Calculated properties

- Ag2AuSr (R3m), (11-20)-oriented surface, film thickness 9.3 Å: HSE06 WF 3.57 eV
- CuMn5S8 (I-4m2), Ge_Mn (4-fold site), 1/10 substitution: PBEsol+DMFT maximum long-time d-shell magnetic moment in the paramagnetic phase 3.910 μB, max. d-shell μ_inst 4.032 μB
- FHSr (P4/nmm): PBEsol calculated lowest direct bandgap 2.654 eV
- AuS2Sb (P-1), (001)-oriented surface, film thickness 11.9 Å: HSE06 calculated VBM–CBM gap 1.92 eV
- MgN2Zn2 (P-3m1), (11-20)-oriented surface, film thickness 9.9 Å: r2SCAN CBM depth below vacuum 3.77 eV
- VOF (Pnma): r2SCAN volume 9.8 A^3/atom
- Ba6MoWO12 (R-3): vdW-DF3-opt1 energy of mixing ΔE_mix (reference states: Ba3MoO6 and Ba3WO6, both in space group R-3) 0.820 meV per atom
- AgF12Ta2 (P-1), O_F (site 4 of 6), 1/24 substitution: HSE06+D3(BJ) (remark: doubtful: it includes the strain energy of another functional's geometry) substitutional energy 2.74 eV
- SnPtS3Te (Cm), P substituting for Te (site 1 of 2), 1 in 4: r2SCAN density of states within about 0.4 eV of the Fermi energy 0.194 states/eV per atom
- La2Se5Sn, (100)-oriented film, approximately 12 Å thick, indexed in the unit cell of the ordered structure: HSE06 density of states within about 0.2 eV of the Fermi energy 0.087 states/eV per atom
- Hf3Ni2Si2Ge2 (Cm): PET-OMat-S (machine-learned potential) isotropic shear modulus μ (Hill approximation) 53.60 GPa, aggregate Young's modulus Y (VRH) 143.6 GPa, maximum phonon frequency at Γ (simulation cell) 425.4 cm⁻¹, energy of mixing ΔE_mix (reference states: Hf3Ni2Si4 and Hf3Ni2Ge4, both in space group C2/m) 14.99 meV per atom, Poisson's ratio from the Hill-averaged bulk and shear moduli 0.340, speed of sound (longitudinal, polycrystalline) 4.694 km/s
- Ca2Pd3AgAs4 (P-4m2), Mg substituting for Ag, 1 in 4: HSE06 density of states within about 0.4 eV of the Fermi energy 0.294 states/eV per atom
- Ag2InMg8 (Imm2), (010)-oriented surface, film thickness 14.2 Å: v2-sregTM WF 3.69 eV
- Ag3Au2Zn6, (001)-oriented film, approximately 10 Å thick, indexed in the unit cell of the ordered structure: r2SCAN (remark: doubtful) density of states within about 0.2 eV of the Fermi energy 0.275 states/eV per atom
- HfSe2TaTe2 (P2/m), Lu_Hf, 1/4 substitution: PBEsol (remark: doubtful: it includes the strain energy of another functional's geometry) substitutional energy -0.67 eV
- C4MoNTi4 (R-3m), Ru_Mo, 1/4 substitution: r2SCAN substitutional energy 1.59 eV
- AuPd2Zr (I4/mmm), (100)-oriented surface, film thickness 6.0 Å: PBEsol WF 4.36 eV
- Hf4NiSi (I422), Au_Ni, 1/4 substitution: HISS (remark: doubtful: the average over energy may be far from the value at the Fermi level itself, and can even change the other way) density of states within about 0.4 eV of the Fermi energy 0.734 states/eV per atom
- CSi5 (P-4m2), Va_Si^0 (site 3 of 6), 48-atom simulation cell, C-rich chemical potentials: r2SCAN (remark: doubtful) formation energy E_f 2.56 eV
- Al4As2InSb3 (Cm): r2SCAN+SOC (remark: doubtful: it includes the strain energy of another functional's geometry) formation energy -0.37 eV per atom
- Co2Ga2Y (I4/mmm), (100)-oriented surface, film thickness 8.0 Å: PBEsol density of states within about 0.2 eV of the Fermi energy 1.137 states/eV per atom
- O8Pb3Sn3 (Pm): r2SCAN (remark: doubtful: the gap is so narrow that the bands may be inverted) me* 0.56 m_0
- AsGePZn (I2_12_12_1), B_Ge, 1/8 substitution: PET-OMat-S (machine-learned potential) substitutional energy 0.71 eV
- Ga2RhSr6 (P-62m), (10-10)-oriented surface, film thickness 15.3 Å: HSE06 (remark: doubtful: it includes the strain energy of another functional's geometry) specific surface energy 0.50 J/m^2
- InSe3Y (R3c): r2SCAN me* 0.33 m_0
- Mg2ZrRh (I4/mmm), (100) surface, 10.7 Å film: r2SCAN WF 3.71 eV
- CdF6Zr (Fm-3m): PBEsol calculated VBM–CBM gap 6.04 eV
- MoW (R3), O_i^0, 32-atom simulation cell, W-rich chemical potentials: PBEsol formation energy E_f -0.09 eV
- FeMnNiPt (Imm2), Ni_Mn^0, periodic cell with 32 atoms: PBEsol mean outward relaxation of the nearest neighbours around the defect -0.007 angstrom, displacement d_max of the most displaced host atom 0.035 angstrom
- Sc4SeTe (Cmcm): r2SCAN volume 21.1 A^3/atom
- AgLaMg (P31m), Pt_Ag (next to 3 La and 6 Mg), 1/9 substitution: HSE06 (remark: doubtful: it includes the strain energy of another functional's geometry) substitutional energy -1.88 eV
- cubic NSc: HISS calculated largest Eg near the Fermi energy 1.464 eV, calculated energy gap between occupied and unoccupied states 1.464 eV [experiment: band gap 0.9 eV]